Compound	Space group	Case	Method	Remark	Result
h-BN	P63/mmc	vacancy of N next to interstitial H, at the measured lattice, charge -1, spin 1/2, about Cs symmetry, nucleus: B with 2 N at 1.48 to 1.58 Å and 1 B at 1.86 Å, with the most spin, mean of 2 alike	r²SCAN on HSE06 geometries	in a test radical the isotropic part was over 25% off the all-electron value	isotropic ¹¹B hyperfine coupling a 36.8 MHz; axial ¹¹B hyperfine coupling b (A∥ = a + 2b) 21.3 MHz
4H-SiC	No. 186	B substitutional on C neighboring a C interstitial, 4H polytype, charge 0, spin 1/2, on the quasi-cubic site of C, about Cs symmetry, nucleus: B with 1 C at 1.39 Å and 2 Si at 1.87 to 1.90 Å, part of the defect, 1.39 Å from the atom with the most spin	DD-PBE0 on HSE06 geometries	this charge is never the stable one	isotropic ¹¹B hyperfine coupling a -18.5 MHz; axial ¹¹B hyperfine coupling b (A∥ = a + 2b) 7.46 MHz; quadrupole coupling eQVzz/h of ¹¹B 5.35 MHz; net spin on the atom (in its Voronoi cell) 0.076 electrons
c-Si	-	B-vacancy complex, charge -1, spin 1, about C3v symmetry, nucleus: B with 3 Si at 2.04 Å, part of the defect, 4.16 Å from the atom with the most spin	DFT-HSE06	in a test radical the isotropic part was over 25% off the all-electron value	isotropic ¹¹B hyperfine coupling a -0.72 MHz; axial ¹¹B hyperfine coupling b (A∥ = a + 2b) -0.31 MHz
beta-Si3N4	P63/m	B on Si's site next to P on Si's site, charge +1, spin 1/2, about C1 symmetry, nucleus: B with 4 N at 1.56 to 1.71 Å, part of the defect, 1.71 Å from the atom with the most spin	PBEsol on HSE06 geometries	-	isotropic ¹¹B hyperfine coupling a -9.55 MHz; axial ¹¹B hyperfine coupling b (A∥ = a + 2b) 1.21 MHz; net spin on the atom (in its Voronoi cell) -0.006 electrons
quartz (SiO2)	No. 154	B substitutional on Si neighboring a Ge substitutional on Si, charge 0, spin 1/2, about C1 symmetry, nucleus: B with 3 O at 1.37 Å, part of the defect, 2.31 Å from the atom with the most spin	PBEsol on HSE06 geometries	-	isotropic ¹¹B hyperfine coupling a -1.80 MHz; axial ¹¹B hyperfine coupling b (A∥ = a + 2b) 1.07 MHz; quadrupole coupling eQVzz/h of ¹¹B 3.04 MHz; net spin on the atom (in its Voronoi cell) -0.004 electrons